DFT results

- C on Si's site with added H near the interface of SiO2 on the polar faces of 4H-SiC, 1.4 Å into the 4H-SiC from interface 2, the C face, (000-1), of 4H-SiC against SiO2: r²SCAN (remark: one site in one model; includes a wider rearrangement of the stack; its depth differs with its charge; not checked against measurements) binding energy E_b referenced to an isolated H atom, positive for a bound state, with the defect charge unchanged at +2 1.77 eV
- Mg on Ga's site with added H near the interface of Si3N4 on the polar faces of GaN, interface 1 (Si3N4 on Ga-polar GaN(0001)), 0.9 Å into the GaN: r²SCAN (remark: one site in one model; its depth differs with its charge; not checked against measurements) binding energy E_b referenced to an isolated H atom, positive for a bound state, with the defect charge unchanged at 0 4.58 eV, binding energy relative to an isolated H atom (positive if bound) with the Fermi level at the valence band maximum of GaN 4.58 eV, BE w.r.t. free H atom (positive = bound, midgap E_F in GaN) 3.96 eV, binding energy relative to an isolated H atom with the Fermi level at the conduction band minimum of GaN (positive = bound) 2.78 eV